First-principles data

1. CoGe2 in Cmce, No. 64, (001) biaxial strain, ε = +1%: PET-MAD-S 1.6 (machine-learned potential) mean atomic volume 14.2 Å³/atom
2. YNbO4 in P-421m, No. 113: PBEsol directional harmonic mean hole mass ⟨1/mh*⟩⁻¹ 2.535 mₑ
3. TiTaSiGe in Pmmm, No. 47, +2% strain along [100], no Poisson relaxation: AM05 calculated bandgap 0.00 eV
4. GeSi14C in P3m1, No. 156, +1.6% strain along [11-20], no Poisson relaxation: GFN1-xTB (tight binding) (remark: doubtful: the gap is so narrow that the bands may be crossed or inverted) calculated lowest direct bandgap 0.065 eV